{"formula": "AgAu6Bi", "sg": "P4/mmm", "xc": "r²SCAN", "absorptive part of the interband relative permittivity at 3 eV": 9.2, "absorptive part of the interband relative permittivity at 5 eV": 5.8}
{"formula": "Ca5Ti2N6", "sg": "P-1", "xc": "r²SCAN shifted to the HSE06 gap", "direct optical absorption onset E_onset at 1 μm⁻¹ [eV]": 3.28, "calculated absorption onset energy minus bandgap [eV]": 0.42, "direct optical absorption onset E_onset at 10 μm⁻¹ [eV]": 3.53, "α_dir(589 nm) [per μm]": 0.00, "limiting efficiency of a 0.5-micrometre-thick solar cell based on the direct absorption spectrum [%]": 2.3}